At the DFT-PBE level, Ga3PAsSb (Imm2) (in the unit cell of In3PAsSb) shows an average nearest-neighbour interatomic distance of 2.684 Å and a Ga-site bond length averaged over the 4 nearest neighbours of 2.713 Å.